At the r2SCAN+rVV10 level, (2,4-dimethylpentadienyl)(ethylcyclopentadienyl)ruthenium adsorbed on a full inhibitor layer of 3-hexyne (bound by hexyne → C6H9* + ½ H2; 3.2 per nm²) on clean (0001) facet of Ru (1.57 nm² cell) shows a closest-contact distance r<sub>min</sub> from adsorbate H to inhibitor H of 2.08 Å, a Δz of the precursor's Ru from the undisturbed layer's top heavy atom, positive above it of 2.9 Å and a net Bader charge on the adsorbed molecule of 0.01 e. At the r2SCAN+rVV10 level, bis(ethylcyclopentadienyl)ruthenium adsorbed on a full inhibitor layer of tris(dimethylamino)(methyl)silane (bound by SiMe(NMe2)3 + H* → SiC5H15N2* + C2H7N; 1.4 per nm²) on amorphous SiO2 with 4.1 OH per nm² (1.45 nm² cell) (remark: one patch of a glass that a learned potential made; the slab has a lower form) shows a closest-contact distance r<sub>min</sub> from adsorbate H to inhibitor H of 2.11 Å, a Δz of the precursor's Ru from the undisturbed layer's top heavy atom, positive above it of 0.2 Å and a net Bader charge on the adsorbed molecule of 0.02 e. At the r2SCAN+rVV10 level, tetrakis(dimethylamido)hafnium adsorbed on a full inhibitor layer of pyridine (bound by pyridine → C5H4N* + ½ H2; 4.7 per nm²), less one molecule per cell, on clean (110) facet of W (1.48 nm² cell) shows a closest-contact distance r<sub>min</sub> from adsorbate H to inhibitor H of 2.19 Å, a Δz of the precursor's Hf from the undisturbed layer's top heavy atom, positive above it of 2.6 Å and a net Bader charge on the adsorbed molecule of 0.00 e. According to r2SCAN+rVV10, tricarbonyl(trimethylenemethane)ruthenium adsorbed on a full inhibitor layer of acetylacetone (enol) (bound by Hacac → C5H7O2* + ½ H2; 3.4 per nm²), less one molecule per cell, on bare TiN(100) slab (1.78 nm² cell) (remark: its electronic state is in doubt) has a closest-contact distance r<sub>min</sub> from adsorbate H to inhibitor H of 2.23 Å, a Δz of the precursor's Ru from the undisturbed layer's top heavy atom, positive above it of 3.5 Å and a net Bader charge on the adsorbed molecule of -0.01 e.